DFT results

| compound | symmetry | method | result |
|---|---|---|---|
| Y3AuN | Pm-3m, #221 | r2SCAN | density of states at the Fermi level with spin-orbit coupling 0.93 per eV per atom |
| Sc3Pt | Pnma, #62 | r2SCAN | volume-normalised absorption cross-section of a small spherical particle in water over 400–700 nm 20 μm²/μm³; volume-normalised absorption cross-section of a small spherical particle in water over 700–1350 nm 5.2 μm²/μm³ |